{"formula": "Na2ZnS2", "sg": "No. 72", "xc": "DFT (r2SCAN)", "rms displacement at 298 K (Na, a) [Å]": 0.155, "rms displacement at 298 K (Na, b) [Å]": 0.140, "rms displacement at 298 K (Na, c) [Å]": 0.188, "rms displacement at 298 K (Zn, a) [Å]": 0.118, "rms displacement at 298 K (Zn, b) [Å]": 0.133, "rms displacement at 298 K (Zn, c) [Å]": 0.110}
{"formula": "Cs2RbAs2Cl9", "sg": "P-3m1", "xc": "r2SCAN+rVV10", "rms displacement at 298 K (Cl, c) [Å]": 0.164, "rms displacement at 298 K (Cl, perpendicular to c) [Å]": 0.171}
{"formula": "RhSnSbO6", "sg": "No. 102", "xc": "DFT (r2SCAN)", "rms displacement at 298 K (O, c) [Å]": 0.060, "rms displacement at 298 K (O, perpendicular to c) [Å]": 0.080}
{"formula": "RbBaPO4", "sg": "No. 62", "xc": "DFT (r2SCAN)", "rms displacement at 298 K (P, a) [Å]": 0.085, "rms displacement at 298 K (P, b) [Å]": 0.081, "rms displacement at 298 K (P, c) [Å]": 0.081, "rms displacement at 298 K (O, a) [Å]": 0.113, "rms displacement at 298 K (O, b) [Å]": 0.114, "rms displacement at 298 K (O, c) [Å]": 0.108}
{"formula": "TiVO3", "sg": "No. 161", "xc": "r2SCAN+U", "rms displacement at 298 K (Ti, c) [Å]": 0.061, "rms displacement at 298 K (Ti, perpendicular to c) [Å]": 0.062, "rms displacement at 298 K (V, c) [Å]": 0.061, "rms displacement at 298 K (V, perpendicular to c) [Å]": 0.061, "rms displacement at 298 K (O, c) [Å]": 0.072, "rms displacement at 298 K (O, perpendicular to c) [Å]": 0.070}
{"formula": "LaP5", "sg": "No. 11", "xc": "DFT (r2SCAN)", "rms displacement at 298 K (La, a) [Å]": 0.087, "rms displacement at 298 K (La, b) [Å]": 0.089, "rms displacement at 298 K (La, c) [Å]": 0.119, "rms displacement at 298 K (P, a) [Å]": 0.100, "rms displacement at 298 K (P, b) [Å]": 0.094, "rms displacement at 298 K (P, c) [Å]": 0.109}
{"formula": "CuPN2", "sg": "I-42d", "xc": "DFT (r2SCAN)", "rms displacement at 298 K (Cu, c) [Å]": 0.100, "rms displacement at 298 K (Cu, perpendicular to c) [Å]": 0.087, "rms displacement at 298 K (P, c) [Å]": 0.052, "rms displacement at 298 K (P, perpendicular to c) [Å]": 0.052, "rms displacement at 298 K (N, c) [Å]": 0.064, "rms displacement at 298 K (N, perpendicular to c) [Å]": 0.062}
{"formula": "RbC4N5", "sg": "No. 14", "xc": "DFT (r2SCAN)", "rms displacement at 298 K (Rb, a) [Å]": 0.179, "rms displacement at 298 K (Rb, b) [Å]": 0.156, "rms displacement at 298 K (Rb, c) [Å]": 0.215, "rms displacement at 298 K (C, a) [Å]": 0.174, "rms displacement at 298 K (C, b) [Å]": 0.169, "rms displacement at 298 K (C, c) [Å]": 0.199}
{"formula": "Ru-1212 (Sr2GdCu2RuO8)", "sg": "No. 127", "xc": "DFT (r2SCAN)", "rms displacement at 298 K (Ru, c) [Å]": 0.055, "rms displacement at 298 K (Ru, perpendicular to c) [Å]": 0.054, "rms displacement at 298 K (O, c) [Å]": 0.098, "rms displacement at 298 K (O, perpendicular to c) [Å]": 0.084}
{"formula": "melilite-type Ba2CuGe2O7", "xc": "DFT (r2SCAN)", "rms displacement at 298 K (Ba, c) [Å]": 0.103, "rms displacement at 298 K (Ba, perpendicular to c) [Å]": 0.102, "rms displacement at 298 K (Cu, c) [Å]": 0.131, "rms displacement at 298 K (Cu, perpendicular to c) [Å]": 0.086, "rms displacement at 298 K (Ge, c) [Å]": 0.080, "rms displacement at 298 K (Ge, perpendicular to c) [Å]": 0.083}
{"formula": "ScInSe2", "sg": "No. 166", "xc": "r2SCAN+rVV10", "rms displacement at 298 K (Sc, c) [Å]": 0.107, "rms displacement at 298 K (Sc, perpendicular to c) [Å]": 0.093, "rms displacement at 298 K (In, c) [Å]": 0.270, "rms displacement at 298 K (In, perpendicular to c) [Å]": 0.158, "rms displacement at 298 K (Se, c) [Å]": 0.106, "rms displacement at 298 K (Se, perpendicular to c) [Å]": 0.095}
{"formula": "γ-Bi2MoO6", "xc": "DFT (r2SCAN)", "rms displacement at 298 K (O, a) [Å]": 0.105, "rms displacement at 298 K (O, b) [Å]": 0.102, "rms displacement at 298 K (O, c) [Å]": 0.099}
{"formula": "LiPdAlF6", "sg": "P-31c", "xc": "DFT (r2SCAN)", "rms displacement at 298 K (Li, c) [Å]": 0.135, "rms displacement at 298 K (Li, perpendicular to c) [Å]": 0.104, "rms displacement at 298 K (Pd, c) [Å]": 0.070, "rms displacement at 298 K (Pd, perpendicular to c) [Å]": 0.074, "rms displacement at 298 K (Al, c) [Å]": 0.079, "rms displacement at 298 K (Al, perpendicular to c) [Å]": 0.073}
{"formula": "NaErCl4", "sg": "P2/c", "xc": "r2SCAN+rVV10", "rms displacement at 298 K (Na, a) [Å]": 0.172, "rms displacement at 298 K (Na, b) [Å]": 0.166, "rms displacement at 298 K (Na, c) [Å]": 0.161, "rms displacement at 298 K (Er, a) [Å]": 0.137, "rms displacement at 298 K (Er, b) [Å]": 0.131, "rms displacement at 298 K (Er, c) [Å]": 0.122}
{"formula": "ZrCuSiAs-type LaZnAsO", "sg": "P4/nmm", "xc": "DFT (r2SCAN)", "rms displacement at 298 K (La, c) [Å]": 0.083, "rms displacement at 298 K (La, perpendicular to c) [Å]": 0.074, "rms displacement at 298 K (Zn, c) [Å]": 0.113, "rms displacement at 298 K (Zn, perpendicular to c) [Å]": 0.102, "rms displacement at 298 K (As, c) [Å]": 0.091, "rms displacement at 298 K (As, perpendicular to c) [Å]": 0.090}
{"formula": "PdSe", "sg": "No. 84", "xc": "DFT (r2SCAN)", "rms displacement at 298 K (Pd, c) [Å]": 0.088, "rms displacement at 298 K (Pd, perpendicular to c) [Å]": 0.091, "rms displacement at 298 K (Se, c) [Å]": 0.081, "rms displacement at 298 K (Se, perpendicular to c) [Å]": 0.085}